HfO<sub>2</sub> (polar orthorhombic, No. 29) doped with Sc and V on 9.38% and 9.38% of the cation sites respectively, no applied stress, one quasirandom Hf<sub>26</sub>Sc<sub>3</sub>V<sub>3</sub>O<sub>64</sub> supercell, lowest-energy route found for polarity inversion of 32 f.u., path unconstrained; HSE06 on r²SCAN+rVV10 geometries (remark: not checked against measurements); polarisation switching barrier: 16.2 meV per formula unit
Sn-doped polar orthorhombic Hf<sub>0.5</sub>Zr<sub>0.5</sub>O<sub>2</sub> (Pca2₁) with Sn on 6.25% of cation sites, Hf<sub>15</sub>Zr<sub>15</sub>Sn<sub>2</sub>O<sub>64</sub> SQS (one configuration), (111) film strained biaxially by +2%, collective polarization reversal, o-t-o path; GGA-PBEsol (remark: not checked against measurements); polarisation switching barrier: 44.0 meV per formula unit; E<sub>reversed</sub> − E<sub>initial</sub> (dopants fixed in place): 3.9 meV per formula unit; P<sub>sp</sub> (half the switching charge along c): 46.0 μC/cm2
polar orthorhombic (Pca21) ZrO<sub>2</sub> with Zn on 3.12% of the cation sites and compensating vacancies on 1.56% of the O sites, (001) film with ε<sub>xx</sub> = ε<sub>yy</sub> = 0% in the film plane, one Zr<sub>31</sub>ZnO<sub>63</sub> SQS supercell, homogeneous reversal via space group Pbcm, O atoms traversing the cation planes; HSE06 on r²SCAN+rVV10 geometries (remark: not checked against measurements); polarisation switching barrier: 156.6 meV per formula unit
polar orthorhombic (Pca21) HfO<sub>2</sub> with Nd on 6.25% of the cation sites and compensating vacancies on 1.56% of the O sites, Hf<sub>30</sub>Nd<sub>2</sub>O<sub>63</sub> SQS (one configuration), (001) film strained biaxially by -2%, collective polarization reversal, o-t-o path; r²SCAN (remark: not checked against measurements; the tetragonal structure is distorted); polarisation switching barrier: 71.8 meV per formula unit; E<sub>reversed</sub> − E<sub>initial</sub> (dopants fixed in place): 39.9 meV per formula unit; P<sub>sp</sub> (half the switching charge along c): 52.3 μC/cm2
wurtzite GaN with Be on 8.33% of the cation sites and Hf on 8.33% of the cation sites, stress-free, one quasi-random Ga40Be4Hf4N48 cell, uniform polarization reversal through the layered hexagonal structure; HSE06 on r²SCAN+rVV10 geometries (remark: not checked against measurements); polarisation switching barrier: 363.8 meV per formula unit
ZrO<sub>2</sub> (polar orthorhombic, No. 29) doped with Ca and W on 3.12% and 3.12% of the cation sites respectively, no applied stress, one quasirandom Zr<sub>30</sub>CaWO<sub>64</sub> supercell, lowest-energy route found for polarity inversion of 32 f.u., path unconstrained; LDA (remark: not checked against measurements); polarisation switching barrier: 20.1 meV per formula unit
ZrO<sub>2</sub> (polar orthorhombic, No. 29) doped with Sc and W on 12.5% and 6.25% of the cation sites respectively, zero stress, one Zr<sub>26</sub>Sc<sub>4</sub>W<sub>2</sub>O<sub>64</sub> SQS supercell, coherent switching path through the t-phase; GGA-PBEsol (remark: not checked against measurements); polarisation switching barrier: 25.9 meV per formula unit; E<sub>reversed</sub> − E<sub>initial</sub> (dopants fixed in place): 0.0 meV per formula unit; P<sub>sp</sub> (half the switching charge along c): 51.4 μC/cm2
Sr/Si co-substituted wurtzite AlN with cation-site fractions of 8.33% Sr and 8.33% Si, no applied stress, one quasirandom Al<sub>40</sub>Sr<sub>4</sub>Si<sub>4</sub>N<sub>48</sub> supercell, lowest-energy route found for polarity inversion of 48 f.u., path unconstrained; GGA-PBEsol (remark: not checked against measurements); polarisation switching barrier: 75.1 meV per formula unit
Ti-doped polar orthorhombic HfO<sub>2</sub> (Pca2₁) with Ti on 12.5% of cation sites, -2% biaxially strained (001) film, disorder represented by a single Hf<sub>28</sub>Ti<sub>4</sub>O<sub>64</sub> SQS, concerted polarization flip, polar and spacer layers exchanging roles; r²SCAN (remark: not checked against measurements); polarisation switching barrier: 88.3 meV per formula unit; E<sub>reversed</sub> − E<sub>initial</sub> (dopants fixed in place): -0.3 meV per formula unit; P<sub>sp</sub> (half the switching charge along c): 60.4 μC/cm2
polar orthorhombic (Pca21) Hf0.25Zr0.75O2 with Mg on 6.25% of the cation sites and compensating vacancies on 3.12% of the O sites, stress-free, one quasi-random Zr23Hf7Mg2O62 cell, lowest unconstrained path found for polarization reversal in 32 formula units; LDA (remark: not checked against measurements); polarisation switching barrier: 13.8 meV per formula unit
Zn/Ti co-substituted wurtzite Al<sub>0.75</sub>Sc<sub>0.25</sub>N with cation-site fractions of 8.33% Zn and 8.33% Ti, no applied stress, one quasirandom Al<sub>28</sub>Sc<sub>12</sub>Ti<sub>4</sub>Zn<sub>4</sub>N<sub>48</sub> supercell, lowest-energy route found for polarity inversion of 48 f.u., path unconstrained; r²SCAN+rVV10 (remark: not checked against measurements); polarisation switching barrier: 66.0 meV per formula unit
Hf<sub>0.5</sub>Zr<sub>0.5</sub>O<sub>2</sub> (polar orthorhombic, No. 29) doped with Y and Mo on 12.5% and 6.25% of the cation sites respectively, 0 GPa, one Hf<sub>13</sub>Zr<sub>13</sub>Y<sub>4</sub>Mo<sub>2</sub>O<sub>64</sub> quasirandom supercell, spatially uniform +P to −P switching, cross-plane oxygen motion through Pbcm; r²SCAN (remark: not checked against measurements); polarisation switching barrier: 179.3 meV per formula unit; E<sub>reversed</sub> − E<sub>initial</sub> (dopants fixed in place): 4.3 meV per formula unit; P<sub>sp</sub> (half the switching charge along c): 73.9 μC/cm2
polar orthorhombic (Pca21) Hf0.75Zr0.25O2 with Ti on 6.25% of the cation sites, stress-free, one quasi-random Hf23Zr7Ti2O64 cell, uniform polarization reversal with oxygen crossing the cation planes, through Pbcm; r²SCAN (remark: not checked against measurements); polarisation switching barrier: 157.4 meV per formula unit; E<sub>reversed</sub> − E<sub>initial</sub> (dopants fixed in place): -0.3 meV per formula unit; P<sub>sp</sub> (half the switching charge along c): 70.5 μC/cm2
Sn-doped polar orthorhombic ZrO<sub>2</sub> (Pca2₁) with Sn on 6.25% of cation sites, +2% biaxially strained (111) film, disorder represented by a single Zr<sub>30</sub>Sn<sub>2</sub>O<sub>64</sub> SQS, concerted polarization flip, polar and spacer layers exchanging roles; HSE06 on r²SCAN+rVV10 geometries (remark: not checked against measurements; may be too low, as this method's own top may lie elsewhere; another path to the same state is lower); polarisation switching barrier: 18.1 meV per formula unit
polar Pca2₁ phase of Hf<sub>0.5</sub>Zr<sub>0.5</sub>O<sub>2</sub> with 6.25 cat.% Al and F on 3.12% of anion sites, all stresses relaxed to zero, one SQS model Hf<sub>15</sub>Zr<sub>15</sub>Al<sub>2</sub>O<sub>62</sub>F<sub>2</sub>, homogeneous (not domain-wall) switching with polar and spacer layers swapped; r²SCAN+rVV10 (remark: not checked against measurements; another path to the same state is lower); polarisation switching barrier: 67.4 meV per formula unit
polar orthorhombic (Pca21) Hf<sub>0.5</sub>Zr<sub>0.5</sub>O<sub>2</sub> with Ba on 3.12% of the cation sites and compensating vacancies on 1.56% of the O sites, (001) thin film, 0% epitaxial strain, one Zr<sub>16</sub>Hf<sub>15</sub>BaO<sub>63</sub> SQS supercell, lowest unconstrained path found for ferroelectric switching of 32 f.u.; GGA-PBEsol (remark: not checked against measurements; the path passes a structure below both polar states); polarisation switching barrier: 22.4 meV per formula unit